Compound; Space group; Case; Method; Magnetic moment per atom [μB per atom]; observed
In5Ru4Fe; P4/mmm; under 7.5 GPa pressure; AM05; 0.21; -
PdPt2Ni2Ru; P4/mmm; (001) biaxial strain, ε = +1%; WC; 0.22; -
Eu2H3Cl; P-3m1; -; LDA+U; 2.33; -
BaCo2Si; P63/mmc; -3.6% biaxial strain in the (0001) plane, other dimensions held; DFT (PBEsol); 0.18; -
BaVCl6; R-3; spins up-up-down; TASK; 0.04; -
Rb2MoWCl12; R-3m; -; TM; 0.12; -
fcc cobalt; -; -; PBEsol+SOC; 1.62; saturation moment per atom 1.7 μB (fcc, bulk phase value)
Pt3Pd3V2; Pmmm; constrained to the Nb2Pd3Pt3 lattice; AM05; 0.14; -